- orthorhombic ordered Ba0.25Sr0.75O2 (Cmmm): HSE06 theoretical band gap E_g 4.33 eV
- triclinic RaGe2O5 (P-1): HSE06 E_form -2.01 eV atom⁻¹
- orthorhombic sodium lanthanum titanate (Pmn2_1): r2SCAN net spin moment 0.00 μB/atom
- monoclinic ordered Sr0.5Ca0.5O2 (P2/c): r2SCAN E_form -2.12 eV atom⁻¹
- cubic Sn6NiO8 (Fm-3m): r2SCAN bulk modulus K 79 GPa
- monoclinic BiLiNa2O4 (P2/c): an optimally tuned hybrid (PBE-based) short-range HFX fraction α_SR (tuned) 24.0 %, spread of the WF selected for tuning 0.92 Å²
- CoNiGa2Ge (P3m1): PBEsol net spin moment 0.00 μB/atom
- (101)-oriented triclinic Ta11O2 surface (P1): r2SCAN specific surface energy 2.26 J/m2
- (12-2)-oriented triclinic ReNb3AgY11O28 surface (P1): r2SCAN specific surface energy 0.86 J/m2
- hexagonal Ba7I2F12 (P-6): r2SCAN self-trapping energy E_ST of a hole 0.62 eV, self-trapped hole (STH) level above E_v 1.72 eV, activation energy for hole hopping 0.07 eV
- trigonal ZnPt8 (P-3m1): r2SCAN E_form -0.19 eV atom⁻¹
- orthorhombic iron(III) oxide (Pnnm): HSE06 theoretical band gap E_g 3.84 eV; vs measured: Fe2O3 (hematite, R-3c): band gap = 2.1 eV (n-type)
- trigonal Al4ThC4 (P-3m1): HSE06 theoretical band gap E_g 0.34 eV
- hexagonal Ta5Pd2N4 (P6_3/mmc): r2SCAN E_form -1.01 eV atom⁻¹
- tetragonal TiYSi (I4/mmm), N_i: r2SCAN binding energy of an extra nitrogen atom to the host lattice 3.69 eV, lattice volume expansion due to a single nitrogen interstitial 0.5 Å3, change in total magnetic moment of the cell on adding one N atom -3.57 Bohr magnetons
- trigonal AlCu2LaSe4 (P3_121): a learned potential, on slabs that it relaxed and DFT didn't Wulff-averaged surface energy from slabs optimized by a machine learning interatomic potential without DFT relaxation 0.58 J/m2, Wulff area fraction of the main facet family from slabs relaxed with a machine-learning potential but not with DFT 54 %, flatness of the Wulff construction from slabs optimized with a machine-learned interatomic potential and not with DFT 1, equilibrium crystal shape (ECS) elongation from MLFF-relaxed slabs without DFT relaxation 1.1, Wulff particle sphericity Ψ (surface slabs relaxed by a machine-learning force field, not DFT) 0.93
- monoclinic Ru8Tl8O27 (C2): r2SCAN+U E_form -0.99 eV atom⁻¹
- hexagonal Mn6Sr5KO18 (P6_3/mcm): r2SCAN+U net spin moment 0.00 μB/atom
- perovskite IrSrO3: r2SCAN D_calc 8.85 g cm⁻³, formation energy with respect to competing phases 50 meV per atom, cohesion energy 5.28 eV atom⁻¹, density of states at the Fermi level 0.40 per eV per atom
- CsRbCuAs (Pmn21): DD-r2SCANH with spin-orbit coupling E_g^dir − E_g (DD-r2SCANH) 0.00 eV
- monoclinic TiZnSiO5 (Cc): r2SCAN bulk modulus K 217 GPa
- RuNdO3 perovskite: r2SCAN (remark: 4f moments left out) net spin moment 0.00 μB/atom
- Cs2CaSnI6 (P21/c), interstitial H: the study of a defect (r2SCAN+rVV10, against HSE06's band edges) defect formation energy E_f (E_F at midgap, most favorable chemical potentials) 1.72 eV, formation energy of H_i⁺ at the VBM 1.55 eV
- monoclinic Mn5V3Si16 (P2_1/m): r2SCAN (remark: the magnetic order is undecided) maximum local moment m_max 1.30 Bohr magnetons, magnetization 0.08 T, magnitude of the spin polarisation of the Fermi-level density of states 74 %, energy of the lowest non-ferromagnetic order relative to the ferromagnetic state 3 meV per magnetic atom